Calculated properties

We ran Stillinger-Weber (force field) on Cd$_4$HgS$_4$Se (Imm2, orthorhombic) and found that its average volume per atom is 25 Å^3/atom.

We ran PBEsol on the (101) face of Ir$_3$Ge (I4/mcm, tetragonal) (4.4 Å slab) and found that its E$_{vac}$ − E$_F$ is 5.0 eV.